Computed values

compound, space group, theory, result
TiW5, Cmmm, r2SCAN meta-GGA, mean atoms-in-molecules (AIM) charge on Ti 1.24 e; mean atoms-in-molecules (AIM) charge on W -0.25 e
RbTh₂Se₆, "Immm, No. 71", r2SCAN+rVV10, mean atoms-in-molecules (AIM) charge on Rb 0.82 e; mean atoms-in-molecules (AIM) charge on Th 2.23 e; mean atoms-in-molecules (AIM) charge on Se -0.88 e
Mg₅Au₄Al, "P4/mmm, No. 123", r2SCAN meta-GGA, mean atoms-in-molecules (AIM) charge on Mg 1.60 e; mean atoms-in-molecules (AIM) charge on Au -1.74 e; mean atoms-in-molecules (AIM) charge on Al -1.08 e
C13H13N5O6, P-1, r2SCAN+rVV10, mean atoms-in-molecules (AIM) charge on C 0.32 e; mean atoms-in-molecules (AIM) charge on H 0.20 e; mean atoms-in-molecules (AIM) charge on O -0.67 e; mean atoms-in-molecules (AIM) charge on N -0.56 e
Sr₂MgRh₄As₃, "P4̄m2, No. 115", r2SCAN meta-GGA, mean atoms-in-molecules (AIM) charge on Sr 1.37 e; mean atoms-in-molecules (AIM) charge on Mg 1.54 e; mean atoms-in-molecules (AIM) charge on Rh -0.73 e; mean atoms-in-molecules (AIM) charge on As -0.46 e
MgPtAuZn, "F4̄3m, No. 216", r2SCAN meta-GGA, mean atoms-in-molecules (AIM) charge on Mg 1.64 e; mean atoms-in-molecules (AIM) charge on Pt -1.27 e; mean atoms-in-molecules (AIM) charge on Au -0.94 e; mean atoms-in-molecules (AIM) charge on Zn 0.57 e
NaAg₂RhCl₈, "P1̄, No. 2", r2SCAN+rVV10, mean atoms-in-molecules (AIM) charge on Na 0.88 e; mean atoms-in-molecules (AIM) charge on Ag 0.82 e; mean atoms-in-molecules (AIM) charge on Rh 1.03 e; mean atoms-in-molecules (AIM) charge on Cl -0.44 e
BaCuScSeS₂, "Cmcm, No. 63", r2SCAN meta-GGA, mean atoms-in-molecules (AIM) charge on Ba 1.47 e; mean atoms-in-molecules (AIM) charge on Cu 0.38 e; mean atoms-in-molecules (AIM) charge on Sc 1.85 e; mean atoms-in-molecules (AIM) charge on Se -1.15 e; mean atoms-in-molecules (AIM) charge on S -1.27 e
Sc₂Pd, "P6̄2m, No. 189", r2SCAN meta-GGA, mean atoms-in-molecules (AIM) charge on Sc 1.42 e; mean atoms-in-molecules (AIM) charge on Pd -2.83 e
Tl₂AcBiS₄, "P2/m, No. 10", r2SCAN+rVV10, mean atoms-in-molecules (AIM) charge on Tl 0.60 e; mean atoms-in-molecules (AIM) charge on Bi 1.35 e; mean atoms-in-molecules (AIM) charge on Ac 2.04 e; mean atoms-in-molecules (AIM) charge on S -1.15 e
Sr5InS6, C2/m, r2SCAN+rVV10, mean atoms-in-molecules (AIM) charge on Sr 1.52 e; mean atoms-in-molecules (AIM) charge on In 1.00 e; mean atoms-in-molecules (AIM) charge on S -1.43 e
Ti₄CBi₂N, "P3̄m1, No. 164", r2SCAN meta-GGA, mean atoms-in-molecules (AIM) charge on Ti 1.43 e; mean atoms-in-molecules (AIM) charge on C -2.16 e; mean atoms-in-molecules (AIM) charge on Bi -0.81 e; mean atoms-in-molecules (AIM) charge on N -1.96 e
LaYIn₂, "Fm3̄m, No. 225", r2SCAN meta-GGA, mean atoms-in-molecules (AIM) charge on La 1.15 e; mean atoms-in-molecules (AIM) charge on Y 1.44 e; mean atoms-in-molecules (AIM) charge on In -1.29 e
HfNiIr₂, "P4/mmm, No. 123", r2SCAN meta-GGA, mean atoms-in-molecules (AIM) charge on Hf 1.83 e; mean atoms-in-molecules (AIM) charge on Ni -0.05 e; mean atoms-in-molecules (AIM) charge on Ir -0.89 e
GdAgS₂, "P4₁2₁2, No. 92", r2SCAN meta-GGA, mean atoms-in-molecules (AIM) charge on Ag 0.39 e; mean atoms-in-molecules (AIM) charge on Gd 1.95 e; mean atoms-in-molecules (AIM) charge on S -1.17 e
Ni₂PdP, "Cmcm, No. 63", r2SCAN meta-GGA, mean atoms-in-molecules (AIM) charge on Ni 0.17 e; mean atoms-in-molecules (AIM) charge on Pd -0.08 e; mean atoms-in-molecules (AIM) charge on P -0.26 e